Calculated properties

| formula | system | theory | remark | surface excess energy per unit area relative to the parent crystal and gaseous HCl at 0 K, averaged over both sides [J/m2] | formation energy relative to monoclinic P21/c bulk and gas-phase HCl at 0 K [meV per cation] | binding energy per adsorbed HCl relative to the pristine film (negative for favorable binding) [eV] |
|---|---|---|---|---|---|---|
| vacuum-separated ZrO2 (110) slab containing 6 cation planes and constructed from the tetragonal structure (space group P42/nmc) | indexing cell 3.6 Å × 3.6 Å × 5.2 Å, HCl uptake of 1 per 26 Å² per side | r²SCAN+rVV10 | not checked against measurements; the film left that phase as it relaxed, and what it became depends on the search | 0.443 | 182.9 | -2.796 |